Simulation summary

* ScCuSrS3 (Cmcm, orthorhombic): r2SCAN rms displacement along one axis at 0 K (Sr) 0.046 Å, rms displacement along one axis at 0 K (Cu) 0.049 Å, rms displacement along one axis at 0 K (Sc) 0.047 Å, rms displacement along one axis at 0 K (S) 0.050 Å
* Al2Ag2GeO6 (C2/m, monoclinic), valence-band holes: r2SCAN + spin-orbit coupling Seebeck coefficient at 300 K (doping 1e+18 per cm³) 664 μV/K, Seebeck coefficient at 300 K (doping 1e+19 per cm³) 466 μV/K, Seebeck coefficient at 300 K (doping 1e+20 per cm³) 270 μV/K, Seebeck coefficient at 300 K (doping 1e+21 per cm³) 89 μV/K
* NaCaMn2(HPO4)2(PO4) (C2/c): r2SCAN+U and HSE06 electronic permittivity 2.67, ionic permittivity 5.64, refractive index 1.63, birefringence 0.041, reflectance below the gap 0.058, electronic polarisability 20.2 Å³ per formula unit
* FeTi (Pm-3m, cubic): r2SCAN + spin-orbit coupling (remark: The undoped crystal's own electrons and holes change the coefficient by 10 μV/K or more up to 10²¹ per cm³ at 300 K, up to 10²¹ at 600 K and up to 10²¹ at 900 K, and the second set's often at heavier doping and lower temperature too. Those values hang on the overlap, and on giving electrons and holes the same relaxation time. HSE06 gives these bands no gap) undoped Seebeck coefficient (300 K) 4 μV/K, undoped Seebeck coefficient (600 K) 8 μV/K, undoped Seebeck coefficient (900 K) 12 μV/K
* Hg2SiTe4 (I-4, tetragonal): r2SCAN+rVV10 mean phonon frequency (Hg) 59 cm-1, mean phonon frequency (Si) 314 cm-1, mean phonon frequency (Te) 104 cm-1
* Al2Au2Eu (P4/nmm, tetragonal): r2SCAN states at Fermi level with spin-orbit coupling 0.86 per eV per atom
* CsDyZnTe3 (Cmcm): r2SCAN+rVV10 highest phonon frequency 197 cm-1, highest longitudinal phonon frequency at gamma 197 cm-1, mean phonon frequency 96 cm-1, Debye temperature of the mean phonon frequency 184 K, widest phonon gap 0 cm-1, zero point energy 17.8 meV/atom
* PdMgBi2O6 (P21/c, monoclinic): r2SCAN highest polar longitudinal frequency 619 cm-1
* Ga2MnSeS3 (P1, triclinic), T = 600 K: r2SCAN cubic forces at classical thermal displacements percent of harmonic 27, four phonon percent of heat carrying phonons scattering 15, tunnelling percent of conductivity 3
* SrO3 (Aea2, orthorhombic): r2SCAN powder d 1.62 pm/V, largest d with pump and harmonic polarised alike 3.45 pm/V, Miller ratio 0.253 pm/V
* InCdSbTe (R3m, rhombohedral), valence-band holes: r2SCAN + spin-orbit coupling (remark: The undoped crystal's own electrons and holes change the coefficient by 10 μV/K or more up to 10¹⁸ per cm³ at 600 K and up to 10¹⁹ at 900 K, and the second set's often at heavier doping and lower temperature too. Those values, of which some even have their sign reversed, hang on the gap, and on giving electrons and holes the same relaxation time. r2SCAN usually makes a gap too narrow. HSE06 gives these bands a gap of 0.55 eV) highest power factor over relaxation time (300 K) 4.2 ×10¹⁰ W/(m K² s), highest power factor over relaxation time (600 K) 13 ×10¹⁰ W/(m K² s), highest power factor over relaxation time (900 K) 25 ×10¹⁰ W/(m K² s)
* BiLa3O7 (Cmcm, orthorhombic): r2SCAN nearest neighbours (Bi–O) 2.09 Å, nearest neighbours (La–O) 2.36 Å